Simulation summary

Crystal & Method & Remark & Result \\
\hline
Ta-doped 2H-WS$_{2}$ monolayer (free-standing) with Ta replacing W and a neighbouring adsorbed H atom & hybrid DFT (HSE06) & the same atoms are lower as another defect; not checked against measurements & formation energy when neutral (from bcc Ta, H2 gas and bcc W) -0.31 eV \\
Au/2H-MoS$_{2}$ (adatom on a free-standing monolayer, ε$_{xx}$ = ε$_{yy}$ = +2%) & hybrid DFT (HSE06) & not checked against measurements & formation energy when neutral (from fcc Au) 2.46 eV \\